Calculated properties

At the r2SCAN level, Cu₂Se₃Si (100) in Cmc2₁ (CuSe termination above SiSe, from the bulk band edges) shows a VBM depth below vacuum of 4.79 eV.

At the r²SCAN+rVV10 level, Ga₂Se₂Te (101) in I4₁md (half a plane of Ga termination above Te, from the bulk band edges) shows a VBM depth below vacuum of 5.73 eV.

At the r²SCAN+rVV10 level, SSb₂Se₂ (0001) in R3̄m (Se termination above Sb, from the bulk band edges) shows a VBM depth below vacuum of 5.07 eV.

At the r²SCAN+rVV10 level, AgBaP (0001) in P6₃/mmc (half a plane of Ba termination above AgP, from the bulk band edges) (remark: The ionisation energy lies outside the usual range, so it may be wrong) shows a VBM depth below vacuum of 1.40 eV.

According to r²SCAN+rVV10, the (11-2) surface of C3H6N7NaO2 in C2/c (ending in H (out of CH2NO2) over N (out of HN2), N, C (out of CN2), CN, 2 N (out of CN2), HN (out of HN2), CNO (out of CH2NO2), Na2H5 (out of Na2H6), CH2NO2, HN2, N, CN2, CN, CN, CN2, N, HN2, CH2NO2 and Na2H6, from the bulk band edges) has a VBM depth below vacuum of 7.16 eV.

According to r2SCAN, barium samarium niobate (100) in Fm3̄m (SmNbO₄ termination above O, from the bulk band edges) (remark: 4f levels left out) has a VBM depth below vacuum of 5.25 eV.

According to r2SCAN, Nb₂PtRuSn₂ (110) in I4̄2d (Nb2PtRuSn2 termination above Nb2PtRuSn2, from the bulk band edges) has a VBM depth below vacuum of 4.69 eV.

According to HSE06, InSTe (001) in P2₁/c (InSTe termination above InSTe, from the bulk band edges) has a VBM depth below vacuum of 5.48 eV.